Q: What does AM05 give for a neutral Ta-site vacancy in TaMo<sub>2</sub>CrN<sub>4</sub> (P-6m2) (32-atom simulation cell) (remark: doubtful: the average over energy may be far from the value at the Fermi level itself, and can even change the other way)?
A: The density of states within about 0.4 eV of the Fermi level is 0.536 states/eV per atom.

Task: estimate the DFT-LDA result for a N-for-O substitution in TiO<sub>2</sub> (anatase) (+2.4% equibiaxial strain parallel to (001), N doping level 25%).
Answer: calculated widest gap near the Fermi level 0.902 eV and calculated gap between filled and empty levels 0.000 eV
Experimentally, undoped TiO2 (anatase, I41/amd) has a band gap of 3.2 eV (bulk value).

Task: estimate the HSE06 hybrid DFT result for Tl<sub>2</sub>BiSbSe<sub>4</sub>(010) surface (C2/m) (film thickness 10.5 Å).
Answer: calculated band gap 0.20 eV

Task: estimate the PBE+D3 result for CdZn3O4 (P3m1) (remark: doubtful: it includes the strain energy of another functional's geometry).
Answer: formation energy -1.32 eV per atom

Q: What does r2SCAN meta-GGA give for ordered TiSi<sub>0.75</sub>Ge<sub>0.25</sub> (Fmmm)?
A: The density of states within about 0.4 eV of the Fermi level is 0.559 states/eV per atom.

Q: What does PBE+D3(BJ) give for a neutral Pt-site vacancy (next to 6 Se) in Pt<sub>3</sub>TeSe<sub>5</sub> (Cm) (27-atom simulation cell)?
A: The density of states within about 0.4 eV of the Fermi level is 0.317 states/eV per atom.

Q: What does PBE+rVV10L give for C substituting for N (next to 6 Al) in Al3GaN4 (Pm-3m) (1 in 16) (remark: doubtful)?
A: The net spin moment of the cell is 0.329 μB and the largest spin moment on one atom is 0.059 μB.

Q: What does SevenNet-0 (machine-learned potential) give for Y<sub>2</sub>Al<sub>2</sub>GeSi (Amm2)?
A: The bulk modulus is 80 GPa.